Calculated properties

Ir₉Si₅ (iridium silicide) (space group P3̄m1)
functional: r²SCAN
magnetization M: 0.00 μ_B/atom

Cu-Be compound Cu₇Be₆ (space group R3̄m)
functional: r²SCAN
E_f: -0.08 eV atom⁻¹

Zr₅Al₂B₈ (zirconium aluminum boride) (space group P6̄m2)
functional: r²SCAN
volume per atom: 12.4 A^3/atom

Na5LiAl2F12 (space group R3)
functional: r²SCAN
remark: without LO-TO splitting
highest optical phonon frequency at Γ: 681 cm⁻¹